Crystal & Symmetry & Case & Functional & Remark & Formation energy [eV] \\
\hline
TiNiGe & P4/nmm & neutral Ni vacancy, 24-atom cell, from the pure elements & DFT (LDA) & - & 1.59 \\
MoO3 (molybdenum oxide) & No. 1 & neutral V_Mo defect (site 2 of 4), Mo-rich environment, 32 atoms per supercell & hybrid DFT (HSE06) & doubtful: it includes the strain energy of another functional's geometry & 11.18 \\
Cd6SSe7Zn2 & No. 156 & neutral S_Se defect (site 1 of 7), 48-atom supercell, referenced to the pure elements & r2SCAN+D3(BJ)-ATM & doubtful: it includes the strain energy of another functional's geometry & -0.06 \\
ordered Si0.5Ge0.4Sn0.1 & No. 5 & neutral V_Sn defect, 40-atom supercell, referenced to the pure elements & DFT (r2SCAN) & - & 3.62 \\
Y3ZrO (yttrium zirconium oxide) & No. 221 & neutral Y_i defect, 40-atom supercell, referenced to the pure elements & OFR2 & doubtful: it includes the strain energy of another functional's geometry & 3.56 \\
ordered Hf0.5Zr0.5Zn2 & No. 216 & neutral V_Zn defect, 24-atom supercell, referenced to the pure elements & LAK & doubtful: it includes the strain energy of another functional's geometry & 1.73 \\
TaIrSi (tantalum iridium silicide) & No. 62 & neutral V_Si defect, 24-atom supercell, referenced to the pure elements & hybrid DFT (HSE06) & doubtful: it includes the strain energy of another functional's geometry & 4.01 \\
TaCoAl2 intermetallic & No. 123 & neutral V_Al defect, 32-atom supercell, referenced to the pure elements & MS1 & doubtful: it includes the strain energy of another functional's geometry & 3.16 \\
Hf3PdNiSi3 (hafnium palladium nickel silicide) & No. 38 & neutral V_Hf defect (next to 6 Hf, 4 Ni and 5 Si), 48-atom supercell, referenced to the pure elements & DFT (LDA) & doubtful: it includes the strain energy of another functional's geometry & 4.22 \\
Y4Rh3Pd intermetallic & No. 123 & neutral V_Rh defect (site 1 of 3), 32-atom supercell, referenced to the pure elements & rev-vdW-DF2 & doubtful: it includes the strain energy of another functional's geometry & 1.60 \\
La3Ag2Al7 & R-3m & neutral La vacancy (20-fold site), 48-atom cell, from the pure elements & r2SCAN+D4 & - & 3.60 \\
Nb5Mn & P4/mmm & neutral Nb vacancy (next to 4 Mn and 10 Nb), 24-atom cell, Nb-rich & hybrid DFT (HSE06) & doubtful: it includes the strain energy of another functional's geometry & 4.26 \\
Ni4AuGa3 intermetallic & No. 123 & neutral Au_Ni defect, 32-atom supercell, referenced to the pure elements & r2SCAN+rVV10 & - & 1.14 \\
Mg4CdZnSe6 & P2/m & neutral Se vacancy (site 4 of 4), 24-atom cell, from the pure elements & DFT (r2SCAN) & doubtful & 4.23 \\
MgIn2 intermetallic & No. 139 & neutral Mg_In defect, Mg-rich environment, 27 atoms per supercell & MS2 & doubtful: it includes the strain energy of another functional's geometry & -0.27 \\
Co2PtNi2Al3 & Cmmm & neutral Ni vacancy, 32-atom cell, from the pure elements & DFT (r2SCAN) & - & 0.59 \\
ordered PbS0.625Se0.375 & No. 2 & neutral H_i defect, 32-atom supercell, referenced to the pure elements & hybrid DFT (HSE06) & doubtful: it includes the strain energy of another functional's geometry & 1.36 \\
Al2GeO4 & No. 40 & neutral V_O defect (site 3 of 3), 42-atom supercell, referenced to the pure elements & hybrid DFT (HSE06) & - & 6.11 \\
PtAg15 intermetallic & No. 187 & neutral V_Ag defect (site 2 of 5), Pt-rich environment, 32 atoms per supercell & hybrid DFT (HSE06) & doubtful: it includes the strain energy of another functional's geometry & 0.43 \\
Sn3PtS8 (tin platinum sulfide) & No. 166 & neutral Sn_S defect (next to 1 Pt and 2 Sn), 24-atom supercell, referenced to the pure elements & r2SCAN+D3(BJ) & - & 1.64 \\
Ir3InB & Pm-3m & neutral In vacancy, 40-atom cell, from the pure elements & DFT (LDA) & doubtful: it includes the strain energy of another functional's geometry & 3.23 \\
Hf4AuSnN2 (hafnium gold tin nitride) & No. 187 & neutral Hf_Sn defect, 32-atom supercell, referenced to the pure elements & DFT-PBEsol & - & 0.83 \\
FrZnAs & P63/mmc & neutral Zn vacancy, 24-atom cell, from the pure elements & DFT (r2SCAN) & doubtful & 2.01 \\
TaNbMoAl9 intermetallic & No. 8 & neutral V_Al defect (next to 8 Al, 1 Mo and 3 Nb), 36-atom supercell, referenced to the pure elements & SevenNet-0 (machine-learned potential) & - & 1.31 \\
Ge7S2Se2Te3 & No. 8 & neutral Se_S defect (site 1 of 2), 56-atom supercell, referenced to the pure elements & PET-OMAD-S (machine-learned potential) & - & 0.01 \\
V2AgO6 (vanadium silver oxide) & No. 2 & neutral v_Ag defect, 36-atom supercell, referenced to the pure elements & hybrid DFT (HSE06) & doubtful: it includes the strain energy of another functional's geometry & 2.63 \\
Rb2PbTe2 (rubidium lead telluride) & No. 72 & neutral V_Rb defect, 30-atom supercell, referenced to the pure elements & DFT (LDA) & doubtful: it includes the strain energy of another functional's geometry & 2.30 \\
FH4Na5 & No. 166 & neutral H_i defect, 30-atom supercell, referenced to the pure elements & DFT-PBEsol & - & 1.80 \\
CaRu2P2 (calcium ruthenium phosphide) & No. 139 & neutral C_i defect, 25-atom supercell, referenced to the pure elements & DFT (r2SCAN) & - & 1.80 \\
Mg14NiSn intermetallic & No. 187 & neutral B_i defect, 32-atom supercell, referenced to the pure elements & DFT (LDA) & doubtful: it includes the strain energy of another functional's geometry & 0.82 \\
MgCd6ZnSe8 (magnesium cadmium zinc selenide) & No. 111 & neutral V_Cd defect (site 2 of 3), 32-atom supercell, referenced to the pure elements & PET-OMat-S (machine-learned potential) & - & 3.25 \\
NaCaLuH6 (sodium calcium lutetium hydride) & No. 174 & neutral O_i defect, 54-atom supercell, referenced to the pure elements & MACE-MPA-0 (machine-learned potential) & - & -3.76 \\